Q: What does DFT-PBEsol give for aluminum atoms randomly occupying platinum lattice sites in platinum dialuminide (Fm3̄m, cubic) (5.8 defects per 100 lattice sites, i.e. 17% of the Pt sublattice)?
A: The typical spacing from one platinum atom to the closest other platinum atom is 4.17 Å, the typical separation of Pt from its nearest Al neighbour is 2.52 Å and the typical spacing from one aluminum atom to the closest other aluminum atom is 2.68 Å.